Computed values

Heusler SnFeRu2, under biaxial strain of +2.4% in the (001) plane, other dimensions fixed; PBEsol; magnetic moment per atom: 1.04 μB per atom; vs lab value: unstrained SnFeRu2 (Heusler, Fm-3m): saturation moment per atom = 0.825 μB (77 K, in a field of 7 kOe)
Mo3Nb3Ti2 (Pmm2), under biaxial strain of +1.2% in the (010) plane; PBE; D(E) averaged from about 0.2 eV below to about 0.2 eV above EF: 1.326 states/eV per atom; total energy per atom referenced to zero strain: 2.947 meV atom⁻¹; average in-plane stress (tensile positive): 2.388 GPa
SnZrPb2O6 (P4/mmm); r2SCAN; calculated minimum direct energy gap: 2.922 eV
PbSi5 (C2/m), under biaxial strain of +1% in the (010) plane; PBEsol; total energy per atom referenced to zero strain: 2.237 meV atom⁻¹; average in-plane stress (tensile positive): 1.518 GPa
alpha-titanium, under biaxial strain of +0.5% in the (0001) plane; MACE-MPA-0 (machine-learned potential) (remark: without LO-TO splitting); highest phonon wavenumber at q = 0 (without LO–TO splitting): 113 cm^-1
Na2Li2SSe (R3m); SevenNet-0 (machine-learned potential); polycrystalline shear modulus in the Voigt-Reuss-Hill approximation: 8.60 GPa; Young's modulus (Voigt–Reuss–Hill average): 23.41 GPa; second-order elastic constant C11: 37.22 GPa; second-order elastic constant C12: 21.46 GPa; second-order elastic constant C13: 23.62 GPa; second-order elastic constant C33: 40.39 GPa
ordered Hf0.25Zr0.5Ti0.25O2 (P2); r2SCAN; cell length a: 5.578 Å; cell parameter along the b axis: 5.587 Å; lattice parameter c: 5.892 Å; calculated density: 5.501 g/cm^3; average nearest-neighbor distance: 2.007 Å; lattice angle β of the conventional cell: 118.1 deg
Li2RhAlO4 (P-3m1); PBEsol; calculated minimum direct energy gap: 1.238 eV